Calculated properties

When YScAl4N6 [No. 8] is calculated with r²SCAN, the electron band mass is 0.44 m_0.
We ran GGA-PBEsol on HfTiSi2O8 [No. 47] ((010) plane strained biaxially by -3%) and found that its electron band mass is 0.72 m_0.
When a two-dimensional (2D) nanosheet of lead(II) chloride is calculated with PW91, the electron band mass is 0.46 m_0.
When ScSnSe2I [No. 119] is calculated with GGA-PBE, the electron band mass is 0.22 m_0.